H1 O1 Rb1 in P21/m; r²SCAN; elastic constant (C46): 0.2 GPa
La2Mn2Si2C in C2/m; r²SCAN; elastic constant (C44): 75.5 GPa; elastic constant (C55): 36.1 GPa; elastic constant (C66): 56.9 GPa; elastic constant (C15): -5.7 GPa; elastic constant (C25): -2.8 GPa; elastic constant (C35): -30.8 GPa
SrZnCo2F8 (strontium zinc cobalt fluoride) in P2/m; r2SCAN+U; elastic constant (C44): 23.7 GPa; elastic constant (C55): 71.4 GPa; elastic constant (C66): 28.6 GPa; elastic constant (C15): 4.2 GPa; elastic constant (C25): 22.5 GPa; elastic constant (C35): 10.7 GPa
Hf-Ti-Ru compound Hf5TiRu4 in P4/mmm; r²SCAN; elastic constant (C11): 352 GPa; elastic constant (C12): 93.6 GPa; elastic constant (C13): 101 GPa; elastic constant (C33): 263 GPa; elastic constant (C44): 84.0 GPa; elastic constant (C66): 73.8 GPa
Ru2GaGe (ruthenium gallium germanide) in Fm-3m; r²SCAN; elastic constant (C11): 397 GPa; elastic constant (C12): 150 GPa; elastic constant (C44): 70.0 GPa
C9H9Br3N2O3 in P-1; r2SCAN+rVV10; elastic constant (C45): -3.3 GPa; elastic constant (C46): 1.9 GPa; elastic constant (C56): 3.2 GPa
Li2PdSb (lithium palladium antimonide) in F-43m; r²SCAN; elastic constant (C11): 89.4 GPa; elastic constant (C12): 65.1 GPa; elastic constant (C44): 58.7 GPa
moschelite (HgI); r2SCAN+rVV10; elastic constant (C11): 17.3 GPa; elastic constant (C12): 16.9 GPa; elastic constant (C13): 13.5 GPa; elastic constant (C33): 115 GPa; elastic constant (C44): 6.9 GPa; elastic constant (C66): 16.7 GPa
KV4O8 (potassium vanadium oxide) in C2/m; r2SCAN+U; elastic constant (C44): 83.9 GPa; elastic constant (C55): 26.7 GPa; elastic constant (C66): 71.6 GPa; elastic constant (C15): -15.3 GPa; elastic constant (C25): -2.0 GPa; elastic constant (C35): 5.6 GPa
C6H5NO7PbS in P-1; r2SCAN+rVV10; elastic constant (C44): 11.5 GPa; elastic constant (C55): 11.1 GPa; elastic constant (C66): 11.2 GPa; elastic constant (C14): -0.9 GPa; elastic constant (C15): 7.9 GPa; elastic constant (C16): 1.0 GPa
Pr-Ga-Al compound PrGa2Al2 in I4/mmm; r²SCAN; elastic constant (C11): 117 GPa; elastic constant (C12): 69.4 GPa; elastic constant (C13): 54.7 GPa; elastic constant (C33): 136 GPa; elastic constant (C44): 26.2 GPa; elastic constant (C66): 52.1 GPa
Sc-Mg-Ag compound ScMg3Ag2 in Pmc21; r²SCAN; elastic constant (C44): 15.7 GPa; elastic constant (C55): 32.3 GPa; elastic constant (C66): 34.1 GPa
La-Ir-Cu compound La2IrCu in Amm2; r²SCAN; elastic constant (C11): 93.9 GPa; elastic constant (C12): 60.3 GPa; elastic constant (C13): 68.4 GPa; elastic constant (C22): 100 GPa; elastic constant (C23): 58.2 GPa; elastic constant (C33): 87.1 GPa
C7H10N2O2 in P-1; r2SCAN+rVV10; elastic constant (C24): 3.4 GPa; elastic constant (C25): 2.7 GPa; elastic constant (C26): 1.4 GPa; elastic constant (C34): 9.2 GPa; elastic constant (C35): 4.4 GPa; elastic constant (C36): 3.7 GPa
FeNbTe2 (iron niobium telluride) in P21/c; r2SCAN+rVV10; elastic constant (C46): -2.2 GPa
Br1 Ce1 Mo1 O4 in Pc; r2SCAN+U; elastic constant (C46): 0.1 GPa